First-principles data

Rb2HfI2Cl4 (I4/mmm, No. 139) by r²SCAN+rVV10 -> effective mass of holes in the a–b plane 2.5 m_e, hole effective mass along the c axis 0.89 m_e
C6H14N4O6 (P21/c, No. 14) by r²SCAN+rVV10 -> m* of holes at 4° from the a-axis 3.5 m_e, mh* along b 18 m_e, hole effective mass at 4° from the c* axis 42 m_e
Bi3InSe6 (P21/m, No. 11) by r²SCAN+rVV10 -> hole effective mass at 7° from [10−1] 0.72 m_e, hole effective mass at 17° from [101] 0.96 m_e, mh* along b 1.1 m_e
thallium chromate (Pnma, No. 62) by r2SCAN -> mh* along b 0.95 m_e, hole effective mass along a 1.9 m_e, hole effective mass along the c axis 9.6 m_e
NaAlAsH (P63mc, No. 186) by r2SCAN -> effective mass of holes in the a–b plane 0.55 m_e, hole effective mass along the c axis 3.9 m_e
vanadium pentafluoride (P21, No. 4) by r²SCAN+rVV10 -> mh* along b 19 m_e, hole effective mass at 15° from [101] 26 m_e
CuAl3As2Se2 (P-4m2) by r2SCAN -> effective mass of holes in the a–b plane 0.83 m_e, hole effective mass along the c axis 2.5 m_e
TlSnS3 (P-1, No. 2) by r²SCAN+rVV10 -> mh* (19° from c) 0.66 m_e, mh* (14° from b*) 2.2 m_e, hole effective mass at 24° from the normal to the bc plane 4.4 m_e
BiInTe (Pnma, No. 62) by r²SCAN+rVV10 -> hole effective mass along a 0.38 m_e, mh* along b 0.62 m_e, hole effective mass along the c axis 2.5 m_e
Cs3AsTe3 (C2/m, No. 12) by r²SCAN+rVV10 -> hole effective mass at 18° from [101] 0.61 m_e, mh* along b 1.3 m_e, hole effective mass at 15° from [10−1] 24 m_e
K2HfSb2O6 (P-3m1, No. 164) by r²SCAN+rVV10 -> effective mass of holes in the a–b plane 1.6 m_e, hole effective mass along the c axis 1.2 m_e
SrAu(SeO3)2 (C2/c, No. 15) by r2SCAN -> mh* along b 19 m_e
FrCmSe2 (R-3m, No. 166) by r²SCAN+rVV10 -> effective mass of holes in the a–b plane 0.63 m_e, hole effective mass along the c axis 8.8 m_e
C8H9NO3 (P21, No. 4) by r²SCAN+rVV10 -> mh* (⊥ bc plane) 1.6 m_e, mh* along b 2.5 m_e, hole effective mass along the c axis 8.3 m_e
cobalt(III) phosphate (Pca21, No. 29) by r²SCAN+U -> hole effective mass along a 19 m_e, hole effective mass along the c axis 19 m_e, mh* along b 24 m_e
C9H9BrO (P21/c, No. 14) by r²SCAN+rVV10 -> mh* along b 1.3 m_e, mh* (3° from c) 14 m_e